Simulation summary

When ordered Mg0.25Zn0.75S0.5Se0.5 [Fmm2] is calculated with DFT-PBEsol, the average volume per atom is 21.6 A^3/atom.
When a (010)-oriented surface of ordered Hf0.5Zr0.5N [C2/m] (6.4 Å thick film) is calculated with DFT-PBE, the vacuum work function is 3.13 eV.
We ran PET-OMat-S (machine-learned potential) on the neutral Hf self-interstitial (Hf_i) in ordered Hf0.5Zr0.5O2 [P-4m2] (24-atom simulation cell, with respect to the elemental phases) and found that its defect formation energy is 4.00 eV.
We ran DFT-PBEsol on Mg at the Sc position (Mg_Sc) (site 1 of 3) in scandium gallium nitride (Sc5GaN6) [C2/m] (site fraction 1/10) and found that its lattice parameter along the a axis is 16.18 angstrom, its length of lattice vector b is 3.128 angstrom, its c-axis length is 5.426 angstrom, its mean dopant–neighbour distance over the 6 closest atoms is 2.242 angstrom and its per-atom volume change ΔV/V0 is -0.483 %.
When IrCo2Pt intermetallic [I-4m2] is calculated with DFT-PBEsol, the formation energy per atom is 0.04 eV atom⁻¹.
We ran revPBE on a neutral F interstitial (F_i) in cotunnite-type CaH2 [Pnma] (24-atom supercell) (remark: doubtful) and found that its total magnetic moment per cell is 1 μ_B and its maximum site-projected spin moment is 0.274 μ_B.
When a 2D sheet of CdI2-type TiTe2 (1-layer-thick film) is calculated with PBEsol+D3(BJ)-ATM, the cleaving energy is 0.94 J m⁻².
When a (010)-oriented surface of AlBN2 [Pmc2_1] (20.1 Å thick film) is calculated with vdW-DF (remark: doubtful: it includes the strain energy of another functional's geometry), the E_surf is 2.96 J m⁻².
We ran DFT (r2SCAN) on a neutral In-on-As antisite defect (In_As) (site 4 of 5) in In6PAs5 [Cm] (36-atom supercell) and found that its mean radial displacement of the defect's first coordination shell (positive outward) is 0.111 angstrom and its greatest distance moved by any host atom is 0.137 angstrom.
We ran DFT-PBE on F at the O position (F_O) (next to 1 Fe and 2 Nb) in iron niobium oxide (FeNbO4) [Cmmm] (site fraction 1/24) and found that its theoretical max. energy gap near EF is 0.463 eV and its theoretical occupied-unoccupied gap is 0.000 eV. When undoped FeNbO4 (phase not stated) is measured, the optical gap is 2.05 eV (indirect, photoelectrolysis quantum efficiency).
When ZrSeTe [P3m1] is calculated with SevenNet-0 (machine-learned potential) (remark: doubtful: it includes the strain energy of another functional's geometry), the formation energy per atom is -1.10 eV atom⁻¹.
When Zn at the Sb position (Zn_Sb) (site 1 of 3) in BiSb3Se3Te3 [Cm] (site fraction 1/9) is calculated with DFT (LDA) (remark: doubtful: it includes the strain energy of another functional's geometry), the substitution energy is 0.28 eV.
We ran DFT-PBEsol on a (110)-oriented surface of NiCu intermetallic [P4/nmm] (3.5 Å thick film) and found that its vacuum work function is 4.96 eV.
We ran HSE06@PBE on a (11-20)-oriented surface of ordered Mg0.5Zn0.5O [R3m] (4.9 Å thick film) and found that its ionisation energy is 6.92 eV.
When a 2D sheet of ordered Hf0.5Zr0.5Se2 [P2_1/m] (2L) is calculated with PBE+D3(BJ), the cleaving energy is 0.48 J m⁻².
When scandium yttrium indium oxide (Sc2YInO6) [R3] is calculated with DFT-PBEsol, the theoretical max. energy gap near EF is 3.877 eV and the theoretical occupied-unoccupied gap is 3.877 eV.
When a neutral Al interstitial in MgAl2S2Se2 [I41md] (28-atom cell, from the pure elements) is calculated with DFT (r2SCAN) (remark: doubtful: it includes the strain energy of another functional's geometry), the defect formation energy is 3.69 eV.
When a neutral vacancy on the Te sublattice (V_Te) (site 2 of 3) in monoclinic NbTe2 (27-atom supercell) is calculated with DFT-PBEsol, the average DOS within approximately ±0.4 eV of the Fermi level is 0.471 states/eV per atom.
We ran PBE+D3 on a (010)-oriented surface of Al6As5P [Cm] (12.1 Å thick film) (remark: doubtful: it includes the strain energy of another functional's geometry) and found that its E_surf is 0.90 J m⁻².
When a (100)-oriented surface of barium germanide (Ba3Ge2) [P4_32_12] (12.5 Å thick film) is calculated with DFT (r2SCAN), the vacuum work function is 2.42 eV.
We ran PBE+D3(BJ) on a 2D sheet of MoSSe [P6_3mc] (1-layer-thick film) (remark: doubtful) and found that its ionisation energy is 5.24 eV.
We ran PW91 on GeCSi14 [Pm] (remark: doubtful: it includes the strain energy of another functional's geometry) and found that its formation energy per atom is 0.10 eV atom⁻¹.
When a 2D sheet of TiSnS3Se [Pm] (1-layer-thick film) is calculated with DFT (LDA), the theoretical energy band gap is 0.00 eV.
We ran SCAN on Ti2Pd3 intermetallic [Cmcm] and found that its average DOS within approximately ±0.4 eV of the Fermi level is 0.711 states/eV per atom.